DFT results

LAK with a full core hole on r2SCAN geometries run on a-Ga-Zn-O (cation ratio Ga:Zn = 1:5), O atom (neighbours Zn at 1.92 Å (which has 3 O), Zn at 1.95 Å (4 O), Zn at 2.01 Å (4 O), Zn at 2.20 Å (4 O)), pristine, quenched model 2, 1 eV broadening, energies calibrated against the measured ZnO peak (remark: such values missed their lab check; a learned potential made the glass) finished: onset of the O K-edge absorption (where the cross-section reaches 0.25 Mb) = 531.69 eV, centroid of the O K-edge absorption (over 528 to 548 eV) = 538.33 eV, peak energy of the O K-edge absorption (1st of 3 peaks) = 532.8 eV, peak energy of the O K-edge absorption (2nd of 3 peaks) = 536.9 eV, peak energy of the O K-edge absorption (3rd of 3 peaks) = 542.0 eV
r2SCAN with a full core hole run on a-In-Ga-O (cation ratio In:Ga = 1:2), O atom (neighbours Ga at 1.84 Å (which has 5 O), Ga at 1.85 Å (4 O), In at 2.15 Å (6 O)), pristine, quenched model 7, 1 eV broadening, energies calibrated against the measured ZnO peak (remark: such values missed their lab check; a learned potential made the glass) finished: onset of the O K-edge absorption (where the cross-section reaches 0.25 Mb) = 532.65 eV, centroid of the O K-edge absorption (over 528 to 548 eV) = 538.69 eV, peak energy of the O K-edge absorption (1st of 3 peaks) = 534.3 eV, peak energy of the O K-edge absorption (2nd of 3 peaks) = 537.7 eV, peak energy of the O K-edge absorption (3rd of 3 peaks) = 541.5 eV
r2SCAN with half a core hole run on amorphous In-Ga-Zn oxide (In:Ga:Zn = 2:3:1), O atom (neighbours Ga at 1.90 Å (which has 4 O), Ga at 1.90 Å (4 O), Zn at 2.00 Å (4 O), Zn at 2.15 Å (4 O)), defect-free, quenched sample 8, 1 eV broadening, energy scale calibrated to ZnO's measured peak (remark: such values missed their lab check; a learned potential made the glass) finished: onset of the O K-edge absorption (where the cross-section reaches 0.25 Mb) = 533.22 eV, centroid of the O K-edge absorption (over 528 to 548 eV) = 539.13 eV, peak energy of the O K-edge absorption (1st of 2 peaks) = 535.9 eV, peak energy of the O K-edge absorption (2nd of 2 peaks) = 540.9 eV
r2SCAN with half a core hole run on a-In–Ga–Zn–O with cation ratio In:Ga:Zn = 2:1:3, O atom (of a hydroxyl; neighbours Zn at 1.98 Å (which has 4 O), Zn at 2.00 Å (4 O), Zn at 2.09 Å (4 O); H at 1.022 Å; 1.02 Å from the defect) at interstitial H (charge +1; as a hydroxyl; nearest metals Zn at 2.3 Å, Zn at 2.3 Å, Zn at 2.7 Å, Zn at 2.7 Å and Ga at 2.8 Å), broadened by 1 eV, energy scale aligned to the experimental peak of ZnO (remark: such values missed their lab check; a learned potential made the glass) finished: onset of the O K-edge absorption (where the cross-section reaches 0.25 Mb) = 533.27 eV, centroid of the O K-edge absorption (over 528 to 548 eV) = 540.43 eV, peak energy of the O K-edge absorption (1st of 2 peaks) = 536.5 eV, peak energy of the O K-edge absorption (2nd of 2 peaks) = 541.9 eV